Formula	Method	Nearest-neighbor Ir distance at the saddle point of the minimum-barrier hop [Å]	z$_{TS}$ − z$_{top}$(clean) for the lowest-barrier hop [Å]	Bader partial charge at the lowest-barrier hop's transition state [e]	abs(μ$_{spin}$) on the adatom (Hirshfeld, easiest-hop saddle) [μ_B]
a single Si adatom on Ir(110)	PBEsol	2.27	1.07	1.10	0.00